Calculated properties

We ran r2SCAN+D3(BJ) on a neutral N interstitial in YScN2 [R3m] (48-atom cell) and found that its computed gap between filled and empty levels is 0.000 eV. When Pd8Cu2In [#12] is calculated with r2SCAN meta-GGA, the formation energy is -0.23 eV per atom.